DFT results

PBEsol predicts that Ti3NbC2N2 (space group P4mm, #99) (remark: doubtful) has an ab-plane electron-phonon resistivity at 300 K of 19.80 μΩ-cm, a c-axis ρe-ph at 300 K of 30.76 μΩ-cm and a λ of 0.700.

HSE06 gives cadmium hafnate (space group R-3, #148) (+0.8% biaxial strain parallel to (10-10)) a theoretical bandgap energy of 4.5 eV.

r2SCAN gives TaTiW6 intermetallic (space group P4/mmm, #123) (remark: doubtful) a DOS within ~0.2 eV of EF of 0.564 states/eV per atom.

r2SCAN+D3(BJ) gives Hf2SnS4Se2 (space group Cm) a volume per atom of 24 Å3/atom.

r2SCAN gives Sr2AlO3H (space group I4mm, #107) (+3% biaxial strain parallel to (110)) (remark: without LO-TO splitting) a highest phonon wavenumber at q = 0 (without LO–TO splitting) of 890 cm⁻¹.

HSE06 gives the strontium gold arsenide Sr2AuAs (space group Fm-3m, #225) a volume per atom of 28 Å3/atom.

M06-SX predicts that HfZrS3Te (space group P3m1) has a DOS within ~0.2 eV of EF of 0.104 states/eV per atom.

N12 predicts that the rubidium potassium lanthanum bromide RbK2LaBr6 (space group R3, #146) (+1% biaxial strain parallel to (0001)) has a volume per atom of 43 Å3/atom.

r2SCAN predicts that MgSnPSb (space group I212121, #24) has a directionally averaged hole effective mass (harmonic mean) of 0.229 mₑ, a G_Hill of 23.28 GPa, a polycrystalline Young's modulus (Hill) of 60.30 GPa, a Poisson's ratio (Voigt–Reuss–Hill average) of 0.295 and a longitudinal sound velocity vl (polycrystalline) of 4.379 km s⁻¹.

r2SCAN predicts that PbSnSSe (space group P2/m, #10) (-1.6% biaxial strain parallel to (010)) has a lowest zone-center optical phonon frequency (negative if imaginary) of -85.65 cm⁻¹.

r2SCAN predicts that the calcium gallium oxide Ca3GaO (space group Pm-3m, #221) (+0.8% biaxial strain parallel to (001)) (remark: doubtful) has a lowest zone-center optical phonon frequency (negative if imaginary) of 104.0 cm⁻¹.

r2SCAN+SOC predicts that Ti2SnS5Se (space group P3m1, #156) (remark: doubtful: it includes the strain energy of another functional's geometry) has an E_f of -1.1 eV atom⁻¹.

LDA predicts that CaLu2Ru intermetallic (space group P4/mmm, #123) (constrained to the CaY2Ru lattice) has a DOS within ~0.2 eV of EF of 0.725 states/eV per atom.

PET-OMat-S (machine-learned potential) predicts that ordered Ba0.5Sr0.5Cd2InGa (space group Amm2, #38) has a bulk modulus B0 of 38 GPa.

PBEsol+DMFT predicts that the titanium tungsten palladium germanide Ti2WPd3Ge3 (space group Amm2, #38) has a largest long-lived d-shell local moment in the paramagnetic state of 0.293 Bohr magnetons, a maximum short-time (τ = 0) d-shell moment of 1.659 Bohr magnetons and a quasiparticle mass renormalization of 1.171.

vdW-DF3-opt2 gives Mg4CdZnO6 (space group P-3m1) an electron effective mass m* of 0.37 mₑ.